DFT results

SCAN run on SrPb (space group P4/mmm, No. 123) finished: density of states within about 0.4 eV of the Fermi level = 0.453 states/eV per atom
r2SCAN run on TiTaMoAl (space group P4mm, No. 99) finished: volume = 16.4 Å³ per atom